DFT results

Crystal  System  Theory  Remark  Result
coherent, periodic (110) multilayer of perovskite-phase SrTiO₃ and CaTiO₃  2 and 2 cation planes in turn, stress-free, space group P-1, pseudocubic axes a ≤ b  PBEsol on r2SCAN+rVV10 geometries  not checked against measurements  site-averaged aa component of the Sr Born effective charge tensor 2.48 e; mean Born effective charge Z*bb of Sr 2.52 e; site-averaged BEC of Sr along c 2.54 e; site-averaged aa component of the Ca Born effective charge tensor 2.46 e; mean Born effective charge Z*bb of Ca 2.49 e; site-averaged BEC of Ca along c 2.49 e
perovskite cell of 8 SrTiO₃ units with 4 of its strontium atoms replaced by barium  one quasi-random cell, (110) film clamped to the lattice of SrRuO3, space group Ama2, pseudocubic axes a ≤ b  PBEsol on r2SCAN+rVV10 geometries  not checked against measurements; functionals give different space groups; for one orientation of the dopants  site-averaged aa component of the Sr Born effective charge tensor 2.59 e; mean Born effective charge Z*bb of Sr 2.59 e; site-averaged BEC of Sr along c 2.57 e; site-averaged aa component of the Ba Born effective charge tensor 2.78 e; mean Born effective charge Z*bb of Ba 2.78 e; site-averaged BEC of Ba along c 2.76 e